At the LC-ωPBE-D3(BJ)/SMD//B3LYP-D4 level, the breaking of the Si-N bond of the SiN_x model cluster Si(OH)3-NHSi(OH)3 by the HF/H3O⁺ pair in water (3 further explicit waters, etchant at 1 mol/L, its parts already together, associative path) (remark: this method missed its lab check; in ωB97M-V/SMD it lies below a neighboring minimum, so is no barrier from that side) shows a G(TS1) − ΣG(isolated reactants) at 25 °C (Si–F bond formation and 2 H transfers) of 24.0 kJ mol⁻¹. According to ωB97M-V/C-PCM//B3LYP-D4, Si–C bond oxidation by H$_{2}$SO$_{5}$ in aqueous solution for the SiF$_{3}$-CH$_{3}$ cluster model of low-k organosilicate glass (extra explicit H2O: 3, etchant: 1 M and preassociated, oxidation: multistep) (remark: this method missed its lab check; in ωB97M-V/SMD it lies below a neighboring minimum, so is no barrier from that side) has a first transition-state free energy with respect to infinitely separated reactants (silicon–oxygen bond formation and hydrogen transfer, 25 °C) of 86.0 kJ mol⁻¹. According to r2SCAN-D4/SMD//B3LYP-D4, Si–Ge bond oxidation in Si(GeH$_{3}$)(OH)$_{2}$-GeH$_{3}$ (SiGe cluster model) by aqueous HOCl (with 3 extra water molecules treated explicitly, 1 mol L⁻¹ etchant, oxidation via a multistep mechanism) (remark: this method missed its lab check; in ωB97M-V/SMD it lies below a neighboring minimum, so is no barrier from that side) has a first transition-state free energy with respect to infinitely separated reactants (silicon–oxygen bond formation and hydrogen transfer, 25 °C) of 53.6 kJ mol⁻¹. At the r2SCAN-D4/SMD//B3LYP-D4 level, Si–O bond cleavage in Si(OSiH$_{3}$)F$_{2}$-OSiH$_{3}$ (a cluster model of SiO$_{2}$) by H$_{2}$O$_{2}$ in aqueous solution with the reagent's O–O bond left intact (3 additional explicit H₂O, etchant at 1 mol L⁻¹, associative reaction path) (remark: this method missed its lab check; in ωB97M-V/SMD it lies below a neighboring minimum, so is no barrier from that side) shows a first transition-state free energy with respect to infinitely separated reactants (silicon–oxygen bond formation and hydrogen transfer, 25 °C) of 39.3 kJ mol⁻¹.